Calculated properties

## orthorhombic H2NiC2N4 (#58), Sb(Ni), 1 in 4
r²SCAN results
net magnetic moment of the simulation cell (spin only): 5 Bohr magnetons
largest local magnetic moment (spin contribution): 1.550 Bohr magnetons

## zinc-blende BeSe (F-43m), C substituting for Be, 1 in 27
MACE-MPA-0 (machine-learned potential) results
substitutional energy: 5.90 eV

## HfZr3Nb (P-1)
SevenNet-l3i5 (machine-learned potential) results
E_form: 0.08 eV per atom

## orthorhombic Pd2MgCa2 (#71)
vdW-DF-cx results
D(E) averaged from about 0.2 eV below to about 0.2 eV above EF: 0.415 states/eV per atom

## trigonal Ni2CoV2Si4(11-20) (#156), 3.8 Å film
PBEsol results
D(E) averaged from about 0.2 eV below to about 0.2 eV above EF: 0.788 states/eV per atom
spin polarization near the Fermi level: 22.44 %
largest local magnetic moment (spin contribution): 1.745 Bohr magnetons

## orthorhombic Cu5AgNi2(110) (#25), 10.4 Å film
HSE06 results
calculated electronic band gap: 0.00 eV

## rhombohedral ZrGe2N4 (#160), In(Ge) (3-fold site), 1 in 8
HLE17 results
calculated maximum bandgap in the neighbourhood of the Fermi energy: 1.264 eV
calculated energy gap between occupied and unoccupied states: 0.000 eV

## AgCu4AuSn2 (Amm2)
r²SCAN results
D(E) averaged from about 0.4 eV below to about 0.4 eV above EF: 0.254 states/eV per atom

## KGeTe3 (P-1), (001) surface, 19.6 Å film
N12 results
remark: doubtful: it includes the strain energy of another functional's geometry
surface energy σ: 0.19 J/m^2

## tetragonal CuAg3Co3Ir (#115), neutral Va(Co) (next to 4 Ag, 4 Co and 4 Cu), 32-atom cell
PBEsol+DMFT results
maximum dynamically screened moment of a d shell in the paramagnetic state: 1.724 Bohr magnetons
maximum equal-time d-shell moment: 1.910 Bohr magnetons

## rhombohedral CoCuS2(11-20) (#166), 11.6 Å film
HISS results
calculated Eg (direct): 1.960 eV

## AuCu3-type Tl3Tb(111), 5.4 Å film
r²SCAN results
remark: not the ground state
net spin moment: 1.46 μ_B/atom